Calculated properties

r2SCAN meta-GGA gives Sc2Bi (P4/nmm) a plasma frequency ωp of 2.83 eV, a root-mean-square Fermi velocity of 3.47 ×10⁵ m/s, an electrical resistivity times electron MFP of 22.0 ×10⁻¹⁶ Ω m², a minimum unscreened plasma frequency of 1.67 eV, a maximum plasma energy ħω_p of 3.26 eV and a resistivity–mean free path product along the best axis of 16.8 ×10⁻¹⁶ Ω m².
r2SCAN+rVV10 predicts that C₄H₄FN₃O (P2₁/c) has an average C Bader charge of 1.06 e, an average H Bader charge of 0.42 e, an average O Bader charge of -1.28 e, an average N Bader charge of -1.33 e and an average F Bader charge of -0.69 e.
r2SCAN + SOC gives Cd₃Cu₂P₁₀ (R3m) a VB spin splitting of 23 meV, an energy separation of the spin-split conduction bands of 0.00 meV and a conduction-band spin-splitting coefficient α of 0.06 eV Å.
r2SCAN+U shifted to the HSE06 gap gives LiMn₂Na₃O₆ (C2/m) a long-wavelength index of refraction of 2.11, a high-frequency dielectric constant of 4.45, a refractive index at 589 nm of 2.20, a Δn (long-wavelength limit) of 0.190, a 589 nm birefringence of 0.226 and an Abbe number of 16.
r2SCAN+U predicts that MoO₄Ta (I4₁md) has an absolute local spin moment on Mo including SOC of 0.56 μ_B and a total spin magnetic moment with spin-orbit coupling of 1.00 μB per formula unit.
r2SCAN meta-GGA gives C₂GeNTa₄ (P6̄m2) an Im ε_inter at ħω = 3 eV of 14 and an Im ε_inter at ħω = 5 eV of 8.9.
r2SCAN meta-GGA predicts that Ca₃Pd₄Si₄ (I4̄3m) has a minimum Pd–Si interatomic distance of 2.30 angstrom and a minimum Ca–Si interatomic distance of 3.08 angstrom.
r2SCAN+rVV10 shifted to the HSE06 gap gives SnTe₆Ti (C2/m) a theoretical blueshift of the absorption onset from the bandgap of 0.15 eV, an energy at which direct absorption first reaches 10 per micrometre of 1.07 eV, an α at 589 nm (direct transitions only) of 54 per μm and an ideal solar cell efficiency for a 0.5 μm thick absorber with direct absorption only of 18.4 %.